[Ru(OH)5(H2O)]⁻ dissolved in water (octahedral, S = 1) was studied in B3LYP-D4/C-PCM with no outer waters, where its oxygen–hydrogen bond length for the most positive hydrogen equals 0.973 Å, its ZPE correction equals 239.0 kJ mol⁻¹ and its coordination number of Ru equals 6.